First-principles data

Within PBEsol on HSE06 geometries, a substitutional O impurity at the N site next to a substitutional Mn impurity at the Ga site in wurtzite GaN (space group P63mc) (charge +1, spin 2, about Cs symmetry, nucleus: Ga with 4 N at 1.93 to 1.95 Å, 3.23 Å from the atom with the most spin, mean of 2 alike) (remark: the isotropic part lacks core polarization) is found to have an isotropic hf interaction constant a of ⁶⁹Ga of 20.1 MHz and an anisotropic part (A∥ − a_iso)/2 of the ⁶⁹Ga hyperfine interaction of 1.31 MHz.
A substitutional K impurity at the Ga site in beta-Ga2O3 (space group C2/m) (charge +2, spin 2, on the Ga site with 4 O at a mean 1.84 Å, about C1 symmetry, nucleus: Ga with 6 O at 1.87 to 2.10 Å, 5.26 Å from the atom with the most spin) was studied in r2SCAN on HSE06 geometries (remark: a lower, rearranged state exists; the ground state is unsure; the isotropic part lacks core polarization; in a test radical the isotropic part was over 25% off the all-electron value), where its isotropic hf interaction constant a of ⁶⁹Ga equals -27.0 MHz and its anisotropic part (A∥ − a_iso)/2 of the ⁶⁹Ga hyperfine interaction equals 0.21 MHz.